With r2SCAN+rVV10, we obtain for monoclinic AsO₂Tl in Cc a formation enthalpy of -1.12 eV atom⁻¹.